{"compound": "intermetallic MgYAu2Cd2", "space_group": "P-3m1", "system": "+1.5% biaxial strain in the (0001) plane, other dimensions held", "method": "HSE12", "density of electronic states g(E) within roughly 0.2 eV on either side of the Fermi level [states/eV per atom]": 0.375, "strain energy per atom [meV atom⁻¹]": 6.472, "average in-plane stress (tensile positive) [GPa]": 3.148}
{"compound": "Pb5 S5 Sn1 Te1", "space_group": "P3m1", "method": "hybrid DFT (HSE06)", "volume per atom [Å³ per atom]": 29}
{"compound": "intermetallic MoGa2Al", "space_group": "I4/mmm", "method": "DFT (r2SCAN)", "volume per atom [Å³ per atom]": 15}
{"compound": "KTlPdClBr3", "space_group": "Pm", "method": "MACE-MPA-0 (machine-learned potential)", "bulk modulus K [GPa]": 9}